When potassium calcium bromide (Pnma) is calculated with r2SCAN meta-GGA, the mean atomic volume is 33 Å^3/atom.

We ran r²SCAN+rVV10 on In3Se2S2 (R-3m) and found that its bulk modulus K is 42 GPa.